Simulation summary

1. ordered Mg0.25Zn0.75O (R3m, rhombohedral), -1% uniaxial strain along [1-100]: rigid-ion Morse (force field) strain-induced change in total energy 0.339 meV atom⁻¹, longitudinal stress in uniaxial tension (+) or compression (−) -0.900 GPa
2. AuZn2Sn2 (Ccc2, orthorhombic), +1.5% uniaxial strain along [010]: DFT-PBE (remark: doubtful) strain-induced change in total energy 0.641 meV atom⁻¹
3. PtSe2, 2D sheet, +4.8% biaxial strain in its plane: DFT-PBE strain-induced change in total energy 49.79 meV atom⁻¹, mean in-plane 2D stress (positive = tensile) 3.780 N/m
4. WMoS2Te2 (P-6m2, hexagonal), -0.5% uniaxial strain along [0001]: DFT (LDA) strain-induced change in total energy 0.125 meV atom⁻¹, longitudinal stress in uniaxial tension (+) or compression (−) -0.301 GPa
5. Ta2O5 (Pmmn, orthorhombic), +2% biaxial strain in the (100) plane, other dimensions held: CHGNet 0.3.0+D3(BJ) (machine-learned potential) strain-induced change in total energy 13.61 meV atom⁻¹, direction-averaged in-plane stress σ_ip (positive for tension) 7.275 GPa
6. GeSi5C6 (P3m1, trigonal), +3% uniaxial strain along [11-20]: CHGNet 0.3.0 (machine-learned potential) strain-induced change in total energy 4.206 meV atom⁻¹, longitudinal stress in uniaxial tension (+) or compression (−) 4.121 GPa
7. Al2Cu (I4/mmm), -2% uniaxial strain along [100]: DFT-PBE (remark: doubtful) strain-induced change in total energy 2.520 meV atom⁻¹
8. ordered Sn0.875Si0.125 (P3m1, trigonal), +0.75% biaxial strain in the (10-10) plane: r²SCAN+D3(BJ)-ATM strain-induced change in total energy 1.161 meV atom⁻¹, direction-averaged in-plane stress σ_ip (positive for tension) 0.743 GPa
9. CrOsO6 (P4/mbm), +1% biaxial strain in the (001) plane: DFT-r2SCAN strain-induced change in total energy 1.740 meV atom⁻¹, direction-averaged in-plane stress σ_ip (positive for tension) 2.618 GPa
10. ZnCdSn2O6 (R3, rhombohedral), +1.2% uniaxial strain along [0001]: DFT (LDA) strain-induced change in total energy 0.641 meV atom⁻¹, longitudinal stress in uniaxial tension (+) or compression (−) 1.741 GPa
11. zinc-blende GaP (F-43m), -2% uniaxial strain along [110]: GFN1-xTB (tight binding) strain-induced change in total energy 2.983 meV atom⁻¹, longitudinal stress in uniaxial tension (+) or compression (−) -2.170 GPa
12. Ga3AlO6 (R3), -1.5% biaxial strain in the (0001) plane: GFN1-xTB (tight binding) strain-induced change in total energy 4.465 meV atom⁻¹, direction-averaged in-plane stress σ_ip (positive for tension) -4.746 GPa